Simulation summary

| Formula | System | Theory | Remark | Result |
|---|---|---|---|---|
| a-In–Ga–Zn–O with cation ratio In:Ga:Zn = 2:3:1 | Ga atom (neighbours O at 1.82, 1.84 and 1.87 Å; nearest metal Zn at 3.10 Å; 1.91 Å from the defect) with the most spin in its sphere at an O vacancy (charge +1; the missing O was bonded to 2 In and 2 Ga; nearest metals Ga at 1.9 Å, In at 2.3 Å, Ga at 2.5 Å, In at 2.8 Å and In at 3.6 Å) | LAK on r2SCAN geometries | a learned potential made the glass; it may ionize in a larger cell; this form is never the stable one in HSE06 | s-orbital spin population in the atom's PAW sphere 0.093 electrons; α minus β p-electron population in the atom's PAW sphere 0.099 electrons; net spin of d character in the atom's projector augmented-wave sphere 0.004 electrons |
| amorphous oxide of In and Zn in the atomic ratio 1:3 | O atom (neighbours Zn at 1.95 Å (which has 4 O), Zn at 1.99 Å (5 O), Zn at 2.05 Å (4 O), In at 2.31 Å (5 O); H at 2.22 Å; 2.22 Å from the defect) at interstitial H (charge 0; as H on metal; nearest metals Zn at 1.8 Å, Zn at 2.0 Å, In at 2.3 Å, In at 3.0 Å and Zn at 3.1 Å) | LAK on r2SCAN geometries | a learned potential made the glass; the structure isn't a minimum in HSE06; this form is never the stable one in HSE06 | s-orbital spin population in the atom's PAW sphere 0.006 electrons; α minus β p-electron population in the atom's PAW sphere 0.151 electrons |
| a-In–Ga–Zn–O with cation ratio In:Ga:Zn = 1:1:4 | Zn atom (neighbours O at 1.90, 1.93 and 2.01 Å; nearest metal Zn at 2.75 Å; 1.76 Å from the defect) at an O vacancy (charge +1; the missing O was bonded to 1 In and 2 Zn; nearest metals Zn at 1.8 Å, In at 1.9 Å, Zn at 1.9 Å, Zn at 2.9 Å and In at 3.0 Å) | HSE06 on r2SCAN geometries | a learned potential made the glass; this form is never the stable one in HSE06 | s-orbital spin population in the atom's PAW sphere 0.022 electrons; α minus β p-electron population in the atom's PAW sphere 0.040 electrons; net spin of d character in the atom's projector augmented-wave sphere 0.010 electrons |
| a-In–Ga–Zn–O with cation ratio In:Ga:Zn = 1:2:1 | O atom (neighbours Ga at 1.83 Å (which has 3 O), In at 2.16 Å (5 O), In at 2.21 Å (6 O); 2.78 Å from the defect) at an O vacancy (charge +1; the missing O was bonded to 1 In, 1 Ga and 1 Zn; nearest metals Ga at 1.9 Å, In at 2.1 Å, Zn at 2.1 Å, Zn at 3.4 Å and Ga at 3.5 Å) | LAK on r2SCAN geometries | a learned potential made the glass; this form is never the stable one in HSE06 | s-orbital spin population in the atom's PAW sphere 0.008 electrons; α minus β p-electron population in the atom's PAW sphere 0.094 electrons |
| a-In–Ga–Zn–O with cation ratio In:Ga:Zn = 1:3:6 | Zn atom (neighbours O at 1.91, 1.94 and 2.08 Å; nearest metal Zn at 3.00 Å; 1.86 Å from the defect) at an O vacancy (charge +1; the missing O was bonded to 1 In, 1 Ga and 2 Zn; nearest metals Zn at 1.8 Å, Zn at 1.9 Å, Ga at 2.3 Å, In at 2.5 Å and Zn at 2.8 Å) | r²SCAN | a learned potential made the glass; this form is never the stable one in HSE06 | s-orbital spin population in the atom's PAW sphere 0.054 electrons; α minus β p-electron population in the atom's PAW sphere 0.049 electrons; net spin of d character in the atom's projector augmented-wave sphere 0.004 electrons |
| low-density amorphous structure of InGaZnO₄ at 4.75 grams per cubic centimetre | In atom (neighbours O at 2.05, 2.05, 2.11, 2.17 and 2.38 Å; nearest metal In at 3.16 Å; 3.01 Å from the defect) at an O vacancy (charge +1; the missing O was bonded to 3 In; nearest metals In at 2.2 Å, In at 2.3 Å, In at 3.0 Å, Zn at 3.2 Å and In at 3.7 Å) | LAK on r2SCAN geometries | a learned potential made the glass; this form is never the stable one in HSE06 | s-orbital spin population in the atom's PAW sphere 0.007 electrons; α minus β p-electron population in the atom's PAW sphere -0.001 electrons; net spin of d character in the atom's projector augmented-wave sphere 0.000 electrons |
| amorphous oxide of In and Zn in the atomic ratio 2:1 | In atom (neighbours O at 2.12, 2.14, 2.14, 2.14 and 2.18 Å; nearest metal Zn at 3.18 Å; 4.81 Å from the defect) at an O vacancy holding one H (charge 0; as H on metal; the missing O was bonded to 2 In and 1 Zn; nearest metals In at 2.0 Å, In at 2.0 Å, Zn at 3.0 Å, Zn at 3.3 Å and In at 3.7 Å) | HSE06 on r2SCAN geometries | a learned potential made the glass; it may ionize in a larger cell; this form is never the stable one in HSE06 | s-orbital spin population in the atom's PAW sphere 0.002 electrons; α minus β p-electron population in the atom's PAW sphere 0.000 electrons; net spin of d character in the atom's projector augmented-wave sphere 0.000 electrons |
| amorphous oxide of In and Zn in the atomic ratio 1:1 | Zn atom (neighbours O at 1.96, 1.98, 2.00 and 2.14 Å; H at 1.72 Å; nearest metal In at 3.06 Å; 1.72 Å from the defect) at interstitial H (charge 0; as H on metal; nearest metals Zn at 1.7 Å, Zn at 1.9 Å, Zn at 2.5 Å, Zn at 3.1 Å and Zn at 3.1 Å) | r²SCAN | a learned potential made the glass; the structure isn't a minimum in HSE06; this form is never the stable one in HSE06 | s-orbital spin population in the atom's PAW sphere -0.007 electrons; α minus β p-electron population in the atom's PAW sphere 0.002 electrons; net spin of d character in the atom's projector augmented-wave sphere 0.072 electrons |
| amorphous oxide of Ga and Zn in the atomic ratio 1:2 | O atom (neighbours Ga at 1.93 Å (which has 3 O), Zn at 1.99 Å (4 O), Zn at 2.00 Å (4 O), Zn at 2.08 Å (3 O); 2.46 Å from the defect) at an O vacancy holding one H (charge 0; as H on metal; the missing O was bonded to 1 Ga and 3 Zn; nearest metals Zn at 1.7 Å, Zn at 1.9 Å, Zn at 2.3 Å, Ga at 2.7 Å and Zn at 3.3 Å) | r²SCAN | a learned potential made the glass; this form is never the stable one in HSE06 | s-orbital spin population in the atom's PAW sphere 0.008 electrons; α minus β p-electron population in the atom's PAW sphere 0.055 electrons |
| a-In–Ga–Zn–O with cation ratio In:Ga:Zn = 1:3:2 | Ga atom (neighbours O at 1.82, 1.92 and 1.95 Å; H at 1.95 Å; nearest metal Zn at 2.70 Å; 1.69 Å from the defect) with the most spin in its sphere at an O vacancy holding one H (charge 0; as H on metal; the missing O was bonded to 2 Ga and 1 Zn; nearest metals Ga at 1.7 Å, Zn at 1.9 Å, Ga at 1.9 Å, Ga at 2.9 Å and Zn at 3.5 Å) | LAK on r2SCAN geometries | a learned potential made the glass; this form is never the stable one in HSE06 | s-orbital spin population in the atom's PAW sphere 0.119 electrons; α minus β p-electron population in the atom's PAW sphere 0.103 electrons; net spin of d character in the atom's projector augmented-wave sphere 0.008 electrons |
| amorphous In-Ga-Zn oxide (In:Ga:Zn = 2:1:1) | O atom (neighbours Ga at 1.85 Å (which has 4 O), Ga at 1.89 Å (4 O), In at 2.40 Å (6 O); 2.05 Å from the defect) at an O vacancy (charge +1; the missing O was bonded to 1 In, 1 Ga and 1 Zn; nearest metals Zn at 1.7 Å, Ga at 2.0 Å, In at 2.2 Å, Ga at 2.8 Å and Zn at 3.5 Å) | HSE06 on r2SCAN geometries | a learned potential made the glass; it may ionize in a larger cell; this form is never the stable one in HSE06 | s-orbital spin population in the atom's PAW sphere 0.005 electrons; α minus β p-electron population in the atom's PAW sphere 0.039 electrons |
| amorphous Ga-Zn oxide (Ga:Zn = 1:5) | Zn atom (neighbours O at 1.95, 1.97, 1.98 and 2.10 Å; nearest metal Zn at 2.69 Å; 5.27 Å from the defect) at an O vacancy (charge +1; the missing O was bonded to 4 Zn; nearest metals Zn at 1.8 Å, Zn at 1.9 Å, Zn at 2.4 Å, Zn at 3.0 Å and Zn at 3.1 Å) | LAK on r2SCAN geometries | a learned potential made the glass; this form is never the stable one in HSE06 | s-orbital spin population in the atom's PAW sphere 0.002 electrons; α minus β p-electron population in the atom's PAW sphere 0.002 electrons; net spin of d character in the atom's projector augmented-wave sphere 0.001 electrons |